DFT results

At the r²SCAN+rVV10 level, C$_{6}$H$_{11}$NO$_{2}$ [P-1, triclinic] shows a heat of formation of -0.37 eV/atom.